DFT results

[B2GP-PLYP-D3(BJ)//ωB97X-D3(BJ)] gas-phase dissociative electron attachment e⁻ + SiH3(iPr-amd) → SiH3⁻ + iPr-amd, iPr-amd: N,N'-diisopropylacetamidinato (remark: not checked against measurements): thermodynamic threshold (T = 0 K) = 2.73 eV
[HSE06] polar orthorhombic (Pca21) ZrO2 with Mn on 6.25% of the cation sites and compensating vacancies on 3.12% of the O sites, stress-free, one quasi-random Zr30Mn2O62 cell, single domain, axis 1 the long one and 3 along the polarization as counted from fluorite (remark: not checked against measurements): C44 = 77 GPa, C55 = 67 GPa, C66 = 101 GPa
[HSE06] monoclinic HfO2 (P21/c), Nb on Hf's site next to a vacancy of O, on the O site with 4 Hf neighbours at a mean 2.20 Å, net spin 1 μB at charge -2 and 2 μB at charge -3, in a metastable form at charge -3 (remark: one charge would lose its carrier to a band; from an extrapolated curve; such barriers missed their lab check, and real ones can be far lower): Marcus barrier for electron capture in charge state -2 = 0.20 eV
[RPBE//r2SCAN+rVV10] initially bare TiN(100), after replacing 8.4 N per nm² by 3 F each, removal of one surface atom as NF3(g), 0.71 nm² cell (remark: not checked against measurements; a rebuilt layer, which a real surface needn't reach; an upper bound): energy required for removal at the least strongly held site found, any ligands being taken from the surface = 14.93 eV
[transition-state theory on r2SCAN+rVV10 with RPBE's prefactor] isolated Co adatom at the A-type step (square microfacet) of Ni(111) (remark: this method missed its lab check on barriers): jump rate per path over the step edge to the lower terrace at 25 °C = 840 s⁻¹, jump rate per path over the step edge to the lower terrace at 100 °C = 68000 s⁻¹, jump rate per path over the step edge to the lower terrace at 250 °C = 1e+07 s⁻¹, jump rate per path over the step edge to the lower terrace at 400 °C = 1.6e+08 s⁻¹
[r2SCAN ΔSCF on HSE06 geometries] SiO2 on Si(001) under 1.5% biaxial tension, O atom (bonded to 2 Si at 1.63 to 1.65 Å with an angle of 132°; 3.4 Å from the defect's centre; 1.7 Å into the amorphous SiO2 from the interface) at an O vacancy (charge 0; 0.3 Å into the Si from the interface) in a stack (remark: atoms' shifts narrowly missed their lab check; one small model of the interface): O 1s core-level shift with respect to the mean binding energy in the interior of a-SiO₂ without the defect = -0.79 eV
[r2SCAN+rVV10] a-Si₃N₄ (NH₂ areal density = 4.3 nm⁻², NH areal density = 4.3 nm⁻²), etch step (*N)2(*NH)SiF + H2O(g) → (*N)(*NH)SiF(OH) + *NH (H2O breaking the Si-N back bond (to *N)), at the Si that starts bonded to F at 1.61, N at 1.70, N at 1.78 and N at 1.82 Å, whose 1.82 Å bond breaks, 1.16 nm² cell (remark: one patch of a glass that a learned potential made; one site of one small amorphous model; the surface is metastable, as it has a lower form): Hirshfeld charge on the reacting Si atom at the transition state = 0.54 e, Hirshfeld charge on the reacting O atom at the transition state = -0.20 e, Hirshfeld charge on the reacting H atom at the transition state = 0.13 e
[DD-RSH-CAM] IGZO (R3m), Mg_Zn (remark: this charge state isn't settled): shortest Mg–O separation, defect charge +2 = 1.92 angstrom, magnesium displacement from the lattice site in the +2 charge state = 0.38 angstrom, shortest Mg–O separation, defect charge +1 = 1.95 angstrom, magnesium displacement from the lattice site in the +1 charge state = 0.11 angstrom, shortest Mg–O separation, defect charge 0 = 1.99 angstrom, magnesium displacement from the lattice site in the 0 charge state = 0.07 angstrom
[HSE06-D3(BJ)//r2SCAN+rVV10] otherwise H-terminated GaN(0001), reaction CH3* + H* → CH4(g) (recombinative desorption) at two neighbouring top atoms (Al-CH3 and Ga-H), H on three top atoms in four, 1.05 nm² cell (remark: not checked against measurements): reaction energy to the separated products = 2.26 eV
[B2GP-PLYP-D3(BJ)//ωB97X-D3(BJ)] the gas-phase dissociation InMe2(OtBu) → InMe(OtBu) + CH3 (remark: not checked against measurements): 0 K bond dissociation energy = 2.54 eV
[r2SCAN+rVV10] wurtzite AlN with 8.33% Zn and 8.33% Ti on the cation sublattice, (0001) film at -3% biaxial strain, one quasi-random Al40Zn4Ti4N48 cell: mean Born effective charge of N, ⊥ c = -2.58 e, mean Z*33 of N (3 ∥ c) = -2.77 e
[HSE06] α-aluminum(III) oxide, P_Al, in its lowest form at each charge (remark: not checked against measurements): Ω_rel for q = -1 with EF at the valence-band maximum = 10.3 Å³, V_rel (q = -1, EF = CBM) = 2.1 Å³
[harmonic transition-state theory on RPBE//rev-vdW-DF2] CH₃CHC(O)CHCHCHC(ads) → CH₂CHC(O)CHCHCHC(ads) + H(ads) on the Rh(111) surface: log10(kf/s⁻¹) at 200 °C = 5.1, log10(kf/s⁻¹) at 300 °C = 6.3, log10(kf/s⁻¹) at 400 °C = 7.2, log10 of the backward rate constant in site⁻¹ s⁻¹ at 300 °C and unit coverages = 6.9
[r2SCAN] (110)-oriented copper with 8.4 × 10¹⁴ chlorine atoms/cm² added to its bare surface, recoil ejection of Cl from the surface, kick along the outward normal to the Cl atom, which has 2 Cl-Cu bonds to the surface and is outermost, 0.72 nm² cell at 0 K (remark: this method missed its lab check on differences between elements' cohesive energies): neutral Cl removal energy at frozen geometry = 3.50 eV
[r2SCAN+rVV10] amorphous TiO₂ surface with an OH density of 4.1 nm⁻², inhibitor layer of aniline (bound by aniline + OH* → C6H6N* + H2O), 1.46 nm² cell, 0.7 molecules per nm² (remark: one patch of a glass that a learned potential made): average nitrogen–titanium distance for the bonds that attach the adsorbate to the surface = 1.93 angstrom, average Bader charge on each molecule's largest adsorbed fragment = -0.42 e, change in the surface-normal dipole moment per cell compared with the uninhibited surface, positive if its positive end is on the vacuum side = 0.02 e Å
[PBEsol] indium monoarsenide, Cl_As, charge +2: radial distance R of the 4 nearest In atoms from Cl = 2.91 angstrom
[r2SCAN+rVV10 with HSE06 band edges] 2H-tungsten(IV) selenide (P6₃/mmc), Br_Se, with the pure elements as reservoirs (remark: not checked against measurements): defect formation enthalpy with the Fermi energy at midgap = 1.40 eV, ground-state defect charge for EF − EV = Eg/2 = 1 e
[scalar-relativistic r2SCAN] an isolated pair of neutral Te and La atoms, lowest electronic state found, spin-unrestricted: ⟨S²⟩ at 1.4 Å = 3.76, ⟨S²⟩ at 1.5 Å = 3.76, ⟨S²⟩ at 1.6 Å = 3.76, ⟨S²⟩ at 1.8 Å = 3.76, ⟨S²⟩ at 2 Å = 0.75, ⟨S²⟩ at 2.2 Å = 0.75
[HSE06-D3(BJ)//r2SCAN+rVV10] amorphous SiO₂ surface with an OH density of 4.1 nm⁻², trimethylaluminium adsorbed on a full inhibitor layer of bis(dimethylamino)dimethylsilane (bound by SiMe2(NMe2)2 + H* → SiC4H12N* + C2H7N; 2.1 per nm²), less one molecule per cell,, 1.45 nm² cell (remark: not checked against measurements; one patch of a glass that a learned potential made; the reference layer relaxed to a lower form; the slab has a lower form): non-dissociative adsorption energy (negative if bound) = -1.16 eV
[HSE06 on r2SCAN geometries] amorphous In-Zn oxide (In:Zn = 1:5), O atom (bonded to 1 In and 3 Zn; 3.60 Å from the defect) at interstitial H (charge +1; as a hydroxyl; nearest metals Zn at 2.4 Å, In at 2.8 Å, Zn at 2.8 Å, Zn at 2.8 Å and In at 2.9 Å) (remark: such values missed their lab check; a learned potential made the glass; includes a lasting rearrangement of the glass): ¹⁷O C_Q = -2.27 MHz
[optB88-vdW//rev-vdW-DF2] adsorbed N₂H₄ on Mo(321) (remark: the same calculation in rev-vdW-DF2 missed its lab check on binding energies): Gibbs free energy change on adsorption (harmonic) at 200 °C and 10 Pa = -0.59 eV, Gibbs free energy change on adsorption (harmonic) at 300 °C and 10 Pa = -0.34 eV, Gibbs free energy change on adsorption (harmonic) at 400 °C and 10 Pa = -0.09 eV
[HISS] monoclinic gallium sesquioxide, C_O, on the O site with 4 Ga neighbours at a mean 2.01 Å, net spin 1 μB at charge -1 and 0 μB at charge -2, in a metastable form at charge -1 (remark: the host also self-traps holes; such values missed their lab check): 0 K emission peak width (FWHM) for capture of a VBM hole by the -2 charge state = 0.53 eV
[r2SCAN] Hf_Zn + H near the interface of amorphous Al₂O₃ on amorphous InGaZn₄O₇, 2.3 Å into the amorphous InGaZn4O7 from interface 1 (remark: one site in one model; shallow levels aren't counted): thermodynamically stable charge state for all Fermi levels in the gap of amorphous InGaZn₄O₇ = 3 e
[r2SCAN] V_O in TiN(001)/a-HfO₂/TiN(001) with 5.2×10¹⁴ cm⁻² extra O, 2.1 Å from the electrode's outer plane at interface 2, at a site bonded to 2 Hf + 1 Ti, 8.6×10¹³ per cm² (remark: one site in one model; includes another atom's leaving its site): defect-induced gain in Bader electrons of the electrode = 0.80, shortest distance across the vacancy, Hf-Hf = 3.59 angstrom
[ωB97M-V//ωB97X-D3(BJ)] RhClBr⁺ + Cl dissociation pathway of isolated RhCl₂Br⁺ (remark: not checked against measurements; a ground state's spin is unsure): dissociation energy at 0 K = 1.98 eV
[r2SCAN+rVV10] a vacancy of O in free-standing monolayer BiOCl (remark: such values missed their lab check): charge-state transition level (+2/0) referenced to the VBM = 1.98 eV, charge-state transition level (+2/0) under the CBM = 1.22 eV, (+2/0) transition level referenced to vacuum = -5.74 eV, charge-state transition level (0/-2) referenced to the VBM = 3.26 eV, charge-state transition level (0/-2) under the CBM = -0.06 eV, (0/-2) transition level referenced to vacuum = -4.45 eV
[optB88-vdW//rev-vdW-DF2] CH₃CH₂CH₂ adsorbate on the Al/Ir-terminated IrAl(110) facet (remark: the same calculation in rev-vdW-DF2 missed its lab check): ΔEf [CH₄(g)/H₂(g) reference] = 1.54 eV
[r2SCAN+rVV10] ZB AlN containing 50% yttrium (cation basis), stress-free, one quasi-random Al24Y24N48 cell: mean Bader charge on Al atoms = 2.47 e, mean Bader charge on Y atoms = 1.94 e, mean Bader charge on N atoms = -2.20 e
[CCSD(T)//ωB97X-D3(BJ)] polar dissociation of an isolated RuI₂(CO)₂ molecule to RuI₂(CO)⁻ and CO⁺ by electron impact (remark: not checked against measurements): thermodynamic threshold (T = 0 K) = 12.40 eV
[PBEsol] Al-doped rutile TiO₂ with 2 Al replacing Ti and 1 O vacancy per 8 formula units, lowest arrangement found, (110) film at -1% biaxial strain, space group Cm, the ideal rutile cell's axes a ≤ b (remark: not checked against measurements; the cell is polar, so this may be a frozen ferroelectric's response; undoped rutile TiO2 comes out much too soft; includes local shifts around the defects): ionic polarisation using formal charges = 15.6 μC/cm2
[ωB97X-D3(BJ)] gaseous NiF2⁻, doublet, anion of: nickel difluoride: Hirshfeld atomic charge of Ni = -0.10 e, Hirshfeld charge on each F atom = -0.45 e, net Hirshfeld spin population at the Ni site = 0.94, Hirshfeld spin population on each F atom = 0.03
[HSE06 (relaxed in HSE06)] self-trapped holes (a peroxide at charge +2) in amorphous In-Ga-Zn oxide (In:Ga:Zn = 4:1:1), mean over sites at the top of the valence band (remark: a learned potential made the glass; not checked against measurements, and a related check on crystals missed): effective two-electron correlation energy (U_eff) = -0.75 eV